Computed values

crystal	symmetry	system	functional	remark	result
BeCo	Pm-3m	-	GGA-PBE	-	average DOS within approximately ±0.2 eV of the Fermi level 0.934 states/eV per atom; ⟨v_F⟩ 3.513 10⁵ m/s; spin polarization near the Fermi level -56.76 %; maximum site-projected spin moment 0.420 Bohr magnetons
SnSi4C	P3m1	-1.6% biaxial strain in the (0001) plane	r²SCAN	-	average DOS within approximately ±0.2 eV of the Fermi level 0.213 states/eV per atom; avg. in-plane stress (+ = tension) -2.375 GPa
Si7 Sn1	P3m1, trigonal	-	GGA-PBEsol	-	average DOS within approximately ±0.2 eV of the Fermi level 0.111 states/eV per atom
Co3 Cu3 Nb1 Ta1	P-6m2, hexagonal	(11-20)-plane biaxial strain: +2.4%, cell clamped out of plane	r²SCAN	-	average DOS within approximately ±0.2 eV of the Fermi level 0.786 states/eV per atom; energy relative to the unstrained structure 21.24 meV/atom; avg. in-plane stress (+ = tension) 10.82 GPa
Hf1 Pt1 Se4	C2/m, monoclinic	(100)-plane biaxial strain: +3.6%, cell clamped out of plane	PBE+D3(BJ)	doubtful	average DOS within approximately ±0.2 eV of the Fermi level 0.107 states/eV per atom
Ba2BiSbS6	Fm-3m	-	DFT-LDA	-	average DOS within approximately ±0.2 eV of the Fermi level 0.330 states/eV per atom
HfSiSe	P4/nmm	on the lattice of HfSiTe	GGA-PBE	-	average DOS within approximately ±0.2 eV of the Fermi level 0.159 states/eV per atom
FeBrCl	P4/nmm	-	SCAN	doubtful: the result may have an error that comes from the set-up or the analysis	average DOS within approximately ±0.2 eV of the Fermi level 1.789 states/eV per atom; spin polarization near the Fermi level -99.52 %
C2 Nb1 V1	P-6m2, hexagonal	biaxially strained by -2% in the (0001) plane	GGA-PBEsol	-	average DOS within approximately ±0.2 eV of the Fermi level 0.556 states/eV per atom; ⟨v_F⟩ 3.722 10⁵ m/s; energy relative to the unstrained structure 12.88 meV/atom; avg. in-plane stress (+ = tension) -10.13 GPa
Ge2Ga2Te5	P-3m1	-	DFT-LDA	-	average DOS within approximately ±0.2 eV of the Fermi level 0.367 states/eV per atom
Si1 Ta2	I4/mcm, tetragonal	biaxially strained by +0.5% in the (001) plane	GGA-PBE	-	average DOS within approximately ±0.2 eV of the Fermi level 0.557 states/eV per atom
Co2 Pd1 Si4 Ti1	Pm, monoclinic	under an applied pressure of 8 GPa	GGA-PBEsol	-	average DOS within approximately ±0.2 eV of the Fermi level 0.538 states/eV per atom
Al1 Co1 La2 O6	P4/mmm, tetragonal	-	WC	-	average DOS within approximately ±0.2 eV of the Fermi level 0.350 states/eV per atom; spin polarization near the Fermi level -73.08 %
Al2 Cu1 Ti1	P4/mmm, tetragonal	lattice fixed to that of CoCuAl2	GGA-PBEsol	-	average DOS within approximately ±0.2 eV of the Fermi level 0.398 states/eV per atom; ⟨v_F⟩ 5.249 10⁵ m/s; shear modulus (VRH average) 90.91 GPa; polycrystalline Young's modulus (Hill) 241.3 GPa; single-crystal elastic constant C11 386.4 GPa; single-crystal elastic constant C12 66.96 GPa
Ga2 Pt2 Y1	I4/mmm, tetragonal	-	RPBE	-	average DOS within approximately ±0.2 eV of the Fermi level 0.503 states/eV per atom
Co3 Fe2 Ni3	P4mm, tetragonal	[001] axis strained by +1%, remaining dimensions unchanged	GGA-PBEsol	-	average DOS within approximately ±0.2 eV of the Fermi level 0.825 states/eV per atom; spin polarization near the Fermi level -55.03 %; maximum site-projected spin moment 2.702 Bohr magnetons
Ge2 Ni6 P1	P-62m, hexagonal	-	DFT-LDA	-	average DOS within approximately ±0.2 eV of the Fermi level 0.219 states/eV per atom
hcp Sc	-	-	PBE+SOC	-	average DOS within approximately ±0.2 eV of the Fermi level 1.936 states/eV per atom; ⟨v_F⟩ 2.361 10⁵ m/s
NbN	P63mc	-	r²SCAN	-	average DOS within approximately ±0.2 eV of the Fermi level 0.265 states/eV per atom; ⟨v_F⟩ 3.416 10⁵ m/s
C1 Fe2 Se1	Pmc21, orthorhombic	lattice fixed to that of Fe2CTe	GGA-PBEsol	doubtful	average DOS within approximately ±0.2 eV of the Fermi level 0.861 states/eV per atom
Te2 Ti1	-	sheet	GGA-PBEsol	doubtful	average DOS within approximately ±0.2 eV of the Fermi level 0.494 states/eV per atom
As2 Ba1 Ni2	C2/m, monoclinic	-	AM05	-	average DOS within approximately ±0.2 eV of the Fermi level 0.720 states/eV per atom
C3 Ge3 Si2	Pm, monoclinic	biaxially strained by +1.6% in the (100) plane	DFT-LDA	-	average DOS within approximately ±0.2 eV of the Fermi level 0.038 states/eV per atom
Ge1 Si3 Ti3 V1	Pm, monoclinic	lattice fixed to that of ZrTi3Si3Ge	DFT-LDA	-	average DOS within approximately ±0.2 eV of the Fermi level 0.578 states/eV per atom
Ag1 Hf1	P4/nmm, tetragonal	-	rVV10	-	average DOS within approximately ±0.2 eV of the Fermi level 0.556 states/eV per atom; ⟨v_F⟩ 4.719 10⁵ m/s
C1 N3 V4	Cmmm, orthorhombic	lattice fixed to that of Nb4CN3	LDA (VWN)	-	average DOS within approximately ±0.2 eV of the Fermi level 0.982 states/eV per atom; maximum site-projected spin moment 0.000 Bohr magnetons
CsBi2	Fd-3m	-	GGA-PBEsol	doubtful	average DOS within approximately ±0.2 eV of the Fermi level 0.705 states/eV per atom
Cr1 Nb1 Se2	P-6m2, hexagonal	biaxially strained by +2% in the (10-10) plane	r²SCAN	not the ground state	average DOS within approximately ±0.2 eV of the Fermi level 0.384 states/eV per atom; ⟨v_F⟩ 3.194 10⁵ m/s; spin polarization near the Fermi level 31.90 %; maximum site-projected spin moment 3.931 Bohr magnetons
Co5 Ge2 Pd1 Si1	Amm2, orthorhombic	under an applied pressure of 3 GPa	TPSS	-	average DOS within approximately ±0.2 eV of the Fermi level 0.676 states/eV per atom; spin polarization near the Fermi level -39.08 %; maximum site-projected spin moment 1.013 Bohr magnetons
C2 Hf1 Ti1	P4/mmm, tetragonal	-	GGA-PBE	-	average DOS within approximately ±0.2 eV of the Fermi level 0.148 states/eV per atom
B1 P2 Sb1	P-3m1, trigonal	lattice fixed to that of AlBP2	revTPSS	-	average DOS within approximately ±0.2 eV of the Fermi level 0.307 states/eV per atom
Ge	Ia-3, cubic	-	rev-vdW-DF2	-	average DOS within approximately ±0.2 eV of the Fermi level 0.211 states/eV per atom